Calculated properties

isolated slab with 6 metal-atom layers built from bulk antipolar Pbca HfO2 in the (010) orientation, indexed with a = 10.0 Å, b = 5.2 Å, c = 5.0 Å, clean slab biaxially strained by +3% / LDA on r²SCAN+rVV10 geometries (remark: not checked against measurements) / surface energy (mean of both faces, relative to the equally strained crystal) 1.69 J/m² / relative energy (unstrained monoclinic P21/c bulk taken as zero) 615.1 meV per cation / E_rel of the parent bulk at equal strain (ref. unstrained bulk m-phase, P21/c) 145.6 meV per cation / absolute vacuum-level difference between the two surfaces 0.00 eV
substrate-free ZrO2 film 5 cation layers thick, cut parallel to the (112) plane of the tetragonal P42/nmc crystal, indexed with a = 3.6 Å, b = 3.6 Å, c = 5.2 Å, no adsorbates, symmetry imposed / r²SCAN on r²SCAN+rVV10 geometries (remark: not checked against measurements; keeps its phase only while its symmetry is held) / surface energy (mean of both faces) 1.75 J/m² / total energy relative to the bulk m-phase (P21/c) 887.7 meV per cation / absolute vacuum-level difference between the two surfaces 0.00 eV
m-Hf0.5Zr0.5O2 (001) slab in vacuum (P21/c, 2 cation layers), Hf/Zr in alternate layers, double-sided adsorption, 2 H2O per side, cell area 27 Å² / HSE06 on r²SCAN+rVV10 geometries (remark: the same calculation in r2SCAN+rVV10 missed its lab check) / surface energy (mean of both faces, relative to the crystal and free H2O at 0 K) 0.05 J/m² / integral adsorption energy per H2O, starting from the uncovered film (negative for exothermic uptake) -1.431 eV